{"formula": "Cu self-adatom on Cu(111) with 25 at.% Ta in the outermost layer", "xc": "GGA-PBEsol", "remark": "the same calculation in r2SCAN+rVV10 missed its lab check on metal adatoms; the added element's arrangement is assumed", "adatom adsorption energy, E_ads = E(slab+atom) − E(slab) − E(atom) [eV]": -3.275}
{"formula": "Co monomer on a monolayer of Pd strained pseudomorphically to Ru(0001)", "xc": "RPBE", "remark": "the same calculation in r2SCAN+rVV10 missed its lab check on metal adatoms; the added element's arrangement is assumed", "adatom adsorption energy, E_ads = E(slab+atom) − E(slab) − E(atom) [eV]": -2.503}
{"formula": "isolated Au adatom on graphene", "xc": "rev-vdW-DF2", "remark": "the same calculation in r2SCAN+rVV10 missed its lab check on metal adatoms", "adatom adsorption energy, E_ads = E(slab+atom) − E(slab) − E(atom) [eV]": -0.384}
{"formula": "Ru monomer on a monolayer of Ni strained pseudomorphically to Co(0001)", "xc": "r2SCAN+rVV10", "remark": "this method missed its lab check on metal adatoms; the added element's arrangement is assumed", "adatom adsorption energy, E_ads = E(slab+atom) − E(slab) − E(atom) [eV]": -4.395}
{"formula": "single Rh self-adatom on Rh(111) under 3% biaxial tension", "xc": "r2SCAN+rVV10", "remark": "this method missed its lab check on metal adatoms; functionals disagree on its spin; the slab's magnetism may be an artefact", "adatom adsorption energy, E_ads = E(slab+atom) − E(slab) − E(atom) [eV]": -4.331}
{"formula": "single C adatom on clean TiC(100)", "xc": "rev-vdW-DF2", "remark": "not checked against measurements", "adatom adsorption energy, E_ads = E(slab+atom) − E(slab) − E(atom) [eV]": -6.831}
{"formula": "lone Mo adatom on the Pt-alloyed W(110) surface, with Pt in 25% of top-layer sites", "xc": "r2SCAN+rVV10", "remark": "this method missed its lab check on metal adatoms; the added element's arrangement is assumed", "adatom adsorption energy, E_ads = E(slab+atom) − E(slab) − E(atom) [eV]": -5.235}
{"formula": "a single Ir adatom on Ti(0001) under 3% of biaxial tension", "xc": "RPBE", "remark": "the same calculation in r2SCAN+rVV10 missed its lab check on metal adatoms", "adatom adsorption energy, E_ads = E(slab+atom) − E(slab) − E(atom) [eV]": -7.643}
{"formula": "Ir self-adatom on Ir(111) with 25 at.% W in the outermost layer", "xc": "r2SCAN+rVV10", "remark": "this method missed its lab check on metal adatoms; the program warned about an electronic state; the added element's arrangement is assumed", "adatom adsorption energy, E_ads = E(slab+atom) − E(slab) − E(atom) [eV]": -6.207}
{"formula": "a single Cl adatom on Pt(111)", "xc": "RPBE", "remark": "not checked against measurements", "adatom adsorption energy, E_ads = E(slab+atom) − E(slab) − E(atom) [eV]": -2.301}
{"formula": "lone Mo adatom on the W-alloyed Ta(110) surface, with W in 25% of top-layer sites", "xc": "GGA-PBEsol", "remark": "the same calculation in r2SCAN+rVV10 missed its lab check on metal adatoms; the added element's arrangement is assumed", "adatom adsorption energy, E_ads = E(slab+atom) − E(slab) − E(atom) [eV]": -6.194}
{"formula": "single copper adatom supported on monolayer HfS2 in the 1T phase", "xc": "HSE06+D3(BJ)//r2SCAN+rVV10", "remark": "the same calculation in r2SCAN+rVV10 missed its lab check on metal adatoms; the program warned about an electronic state; may depend on the cell and k-mesh", "adatom adsorption energy, E_ads = E(slab+atom) − E(slab) − E(atom) [eV]": -2.435}